First-principles data

| Crystal | Symmetry | Case | observed | Theory | Result |
|---|---|---|---|---|---|
| Na2HfGeO5 | P21/c | no spin | - | r²SCAN | theoretical density 5.33 g/cm³; energy of cohesion 5.52 eV/atom |
| Ga<sub>3</sub>Cr<sub>2</sub>Si | #39 | - | - | r²SCAN | theoretical density 6.27 g/cm³; energy above the lowest-energy combination of other phases 78 meV per atom; energy of cohesion 3.43 eV/atom; DOS at E<sub>F</sub> 0.35 per eV per atom |
| TiCuSbS<sub>4</sub> | #12 | - | - | r2SCAN+rVV10 | theoretical density 3.58 g/cm³; energy above the lowest-energy combination of other phases 111 meV per atom; energy of cohesion 4.19 eV/atom |
| CrTi2O6 | P-421m | - | - | r2SCAN+U | theoretical density 4.44 g/cm³; energy above the lowest-energy combination of other phases 39 meV per atom; DOS at E<sub>F</sub> 0.06 per eV per atom |
| RuSi2O6 | P-31m | - | - | r²SCAN | theoretical density 5.37 g/cm³; energy above the lowest-energy combination of other phases 175 meV per atom; energy of cohesion 5.87 eV/atom |
| molybdenum(III) oxide | #167 | - | - | r2SCAN+U | theoretical density 6.72 g/cm³; energy above the lowest-energy combination of other phases 68 meV per atom |
| PuCmFe<sub>4</sub> | #166 | - | - | r²SCAN | theoretical density 12.01 g/cm³; energy above the lowest-energy combination of other phases 23 meV per atom; energy of cohesion 4.26 eV/atom; DOS at E<sub>F</sub> 0.94 per eV per atom |
| AuTaO4 | Pmma | - | - | r²SCAN | theoretical density 8.77 g/cm³; energy of cohesion 5.63 eV/atom |
| WZn<sub>2</sub>O<sub>5</sub> | #14 | - | - | r²SCAN | theoretical density 6.90 g/cm³; energy above the lowest-energy combination of other phases 87 meV per atom; energy of cohesion 5.07 eV/atom |
| Li<sub>5</sub>SbSe | #109 | - | - | r²SCAN | theoretical density 3.10 g/cm³; energy above the lowest-energy combination of other phases 61 meV per atom; energy of cohesion 2.83 eV/atom |
| ThC | P63/mmc | - | ThC (B1, Fm-3m): density 10.646 g/cm³ (X-ray density); ThC (Fm-3m): cohesive energy 1435 kJ/mol (heats of formation) | r²SCAN | theoretical density 10.59 g/cm³; energy above the lowest-energy combination of other phases 42 meV per atom; energy of cohesion 7.15 eV/atom; DOS at E<sub>F</sub> 0.42 per eV per atom |
| Cr2RuS5 | Cc | - | - | r2SCAN+rVV10 | theoretical density 4.66 g/cm³; energy of cohesion 4.42 eV/atom; DOS at E<sub>F</sub> 0.279 per eV per atom |